With DFT-r2SCAN, we obtain for Hf2RhAu6 (space group C2/m) a field gradient Vzz (Hf) of -4.28 ×10²¹ V/m² and a field gradient's asymmetry (Hf) of 0.16. Calculations on Zr3IrAu2Al3 (space group P-62m) with DFT-r2SCAN yield a field gradient Vzz (Ir) of -13.3 ×10²¹ V/m² and a field gradient's asymmetry (Ir) of 0.00. With DFT-r2SCAN, we obtain for La$_{2}$TcPt$_{3}$Si$_{4}$ (space group P$\bar{4}$m2) a field gradient's asymmetry (La) of 0.22 and a field gradient Vzz (Tc) of 4.13 ×10²¹ V/m². With DFT-r2SCAN, we obtain for the Cu 2p core level of BaCuP$_{2}$O$_{7}$ (space group P$\bar{1}$) (reference: copper, in space group 225) (remark: Divalent Cu's line probably comes out about 2 eV too low, so even the shift's sign may be wrong) a binding energy from the valence band top of 930.58 eV, a binding energy shift of -2.12 eV, an initial state part of the shift of -1.02 eV and a screening part of the shift of -1.10 eV.